crystal & case & method & result \\
\hline
second transition state in the aqueous cleavage of the Ta-N bond of TaO(OH)2-NHTaO(OH)2 (a cluster model of the oxidised surface of a nitride of Ta) by H2O2 (keeping its O-O bond) & 3 further explicit waters, etchant at 1 mol/L, a path on which the metal first binds the new group; at this point: 2 H transfers & ωB97M-V/SMD//B3LYP-D4 & Ta-N Wiberg bond order (bond to the leaving group) 0.39; intrinsic atomic orbital charge on the central Ta 1.95 e; intrinsic atomic orbital charge on the leaving N -0.96 e \\
TaO(OH)$_{2}$-NHTaO(OH)$_{2}$ (solvent: water) & before reaction begins at the bond denoted by the dash & ωB97M-V/SMD//B3LYP-D4 & Ta-N Wiberg bond order (bond to the leaving group) 0.90; intrinsic atomic orbital charge on the central Ta 1.95 e; intrinsic atomic orbital charge on the leaving N -1.04 e; HOMO energy -10.154 eV; LUMO energy (may be a diffuse state) 0.555 eV \\